[DFT (PBEsol)] (001) monoclinic LiScSi2O6 surface [C2/c, No. 15], 10.1 Å thick layer: CBM depth below vacuum = 3.04 eV
[r2SCAN meta-GGA] (010) orthorhombic Nb5Co surface [Cmmm, No. 65], 13.3 Å thick layer: workfunction = 4.54 eV
[GAM] (101) tetragonal Hf4FeSi surface [P4/mcc, No. 124], 8.2 Å thick layer (remark: doubtful: it includes the strain energy of another functional's geometry): γ_surf = 2.48 J m-2
[GAM] (10-10) hexagonal Ca3PdIn3Ge2 surface [P-62m, No. 189], 6.3 Å thick layer (remark: doubtful: it includes the strain energy of another functional's geometry): γ_surf = 0.68 J m-2
[r2SCAN meta-GGA] trigonal Fe2Rh3Cu [P-3m1, No. 164]: bulk elastic modulus = 215 GPa
[r2SCAN0] monoclinic MnBiSe2I [C2/m, No. 12], Si atom occupying a Bi lattice site (Si(Bi)), 16.7% Si-doped (remark: not the ground state): cell spin magnetic moment = 29 μB, maximum site-projected spin moment = 4.603 μB
[SevenNet-l3i5 (machine-learned potential)] (101) gamma-SrRh2As2 surface, 11.4 Å thick layer: γ_surf = 0.57 J m-2
[MS-PBEl] Y2SiS [I41/amd], (110) surface, 9.9 Å film (remark: doubtful: it includes the strain energy of another functional's geometry): γ_surf = 1.33 J m-2
[DFT (PBEsol)] (100) orthorhombic ScPdCu surface [Cmcm, No. 63], 4.2 Å thick layer: workfunction = 4.21 eV
[rVV10+SOC] rhombohedral neptunyl fluoride [R-3m, No. 166], nanosheet, 2-layer slab: net spin moment = 0.16 μ_B/atom
[rVV10] monoclinic Hf3SnSe8 [P2/m, No. 10], neutral H in an interstitial position (H(i)), vs. pure elements, 24 atoms/cell: E_f = 0.25 eV
[SevenNet-0 (machine-learned potential)] rhombohedral Hf2ZrFe9 [R-3m, No. 166], neutral Fe vacancy defect (Vac(Fe)) (site 2 of 3), vs. pure elements, 36 atoms/cell: E_f = 1.35 eV
[MACE-MPA-0 (machine-learned potential)] tetragonal CoNiCuAl3 [P4mm, No. 99]: mean atomic volume = 12.2 Å3/atom
[rMS-RPBEl] monoclinic As2SSe2 [C2/m, No. 12]: strong-absorption edge at α = 10 × 10⁴ cm⁻¹ = 1.209 eV, R at 589 nm = 57.49 %, refractive index at a wavelength of 589 nm = 5.558, extinction coefficient at 589 nm = 3.048, refractive index at a wavelength of 193 nm = 0.793, extinction coefficient at 193 nm = 1.522 [expt.: As2SSe2 (amorphous): refractive index 2.7 (at 1550 nm)]
[WC] tetragonal SrGa3Al4 [P4/mmm, No. 123], Ge atom occupying an Al lattice site (Ge(Al)), 1/16 substitution (remark: doubtful: it includes the strain energy of another functional's geometry): energy of substitution = 0.22 eV
[PET-MAD-S 1.6 (machine-learned potential)] Pt2CuS4 [P2/m], Pd substituting for Cu, 1 in 4: energy of substitution = 0.36 eV
[r2SCAN meta-GGA] In2Al5GeSb6 [P1], middle pair: a-axis lattice constant = 7.623 Å, unit-cell edge length b = 7.613 Å, unit cell dimension c = 15.79 Å, closest separation of the Ge atom pair = 6.139 Å
[HSE06 hybrid DFT] cubic barium zirconate: calculated width of the largest electronic gap close to EF = 4.730 eV, calculated HOMO-LUMO gap = 4.730 eV [expt.: band gap 5.3 eV (cubic perovskite)]
[r2SCAN meta-GGA] LaAg3Zn2 [P6/mmm], neutral Ag-on-Zn antisite, 36-atom cell: mean outward relaxation of the nearest neighbours around the defect = 0.070 Å, displacement d_max of the most displaced host atom = 0.077 Å
[DFT-LDA] Ti4C2AsP [P-6m2] (remark: doubtful: it includes the strain energy of another functional's geometry): ΔHf = -1.04 eV per atom
[HSE06 hybrid DFT] orthorhombic Ru3Co3Ge2Si4 [Amm2, No. 38]: density of states within about 0.4 eV of the Fermi energy = 0.217 states/eV per atom, spin polarization near EF = 33.22 %, maximum site-projected spin moment = 1.394 μB
[DFT (PBEsol)] rhombohedral Rh2Co3 [R-3m, No. 166]: bulk elastic modulus = 239 GPa
[TM] monoclinic Ag3Cl5 [C2/m, No. 12]: density of states within about 0.4 eV of the Fermi energy = 0.396 states/eV per atom
[DFT (PBEsol)] CoNiCu2 [P3m1], Pd substituting for Co, 11.1% Pd: a-axis lattice constant = 2.488 Å, unit cell dimension c = 8.204 Å, average nearest-neighbor distance at the 12-coordinate dopant site = 2.535 Å, relative change in volume per atom = 1.340 %
[MACE-MPA-0 (machine-learned potential)] orthorhombic Y2ScN3 [Cmc21, No. 36] (remark: doubtful): Hill-averaged shear modulus GH = 53.24 GPa, VRH Young's modulus = 139.3 GPa, Poisson's ratio from the Hill-averaged bulk and shear moduli = 0.309
[r2SCAN+rVV10] monoclinic WSnS4 [C2/m, No. 12] (remark: doubtful: it includes the strain energy of another functional's geometry): ΔHf = -0.42 eV per atom
[optB88-vdW+U] orthorhombic BeZnTe2 [Pmc21, No. 26], neutral Zn-on-Te antisite defect (Zn(Te)) (site 1 of 2), calculated in a cell of 32 atoms (remark: doubtful: the result may have an error that comes from the set-up or the analysis): maximum site-projected spin moment = 0.209 μB
[PET-OMAD-S (machine-learned potential)] monoclinic Sb2SSeI2 [Pm, No. 6], nanosheet, thickness 1 layer (remark: doubtful: it includes the strain energy of another functional's geometry): ΔHf = -0.36 eV per atom
[DFT (PBEsol)] C54 TiSi2 [Fddd], Mg substituting for Ti, 1 in 12: density of states within about 0.4 eV of the Fermi energy = 0.384 states/eV per atom
[PET-OMat-S (machine-learned potential)] (11-20) trigonal KNaTeBr6 surface [P312, No. 149], 14.7 Å thick layer: γ_surf = 0.18 J m-2
[AM05] rhombohedral Al7As6Sb [R3m, No. 160], neutral As interstitial (As(i)), vs. pure elements, 42 atoms/cell (remark: doubtful: it includes the strain energy of another functional's geometry): E_f = 2.86 eV
[HSE06+D3(BJ)] monoclinic TaW2MoSe8 [Cm, No. 8], neutral W vacancy defect (Vac(W)) (site 2 of 2), calculated in a cell of 24 atoms: density of states within about 0.4 eV of the Fermi energy = 0.157 states/eV per atom